Calculated properties

Within r²SCAN, initial state alone, Sr$_2$N$_3$H (I4$_1$md) (element: N) is found to have an average N 1s binding energy in the initial-state approximation of 396.96 eV and an initial-state ΔE$_B$ of N 1s (max − min over sites) of 2.50 eV.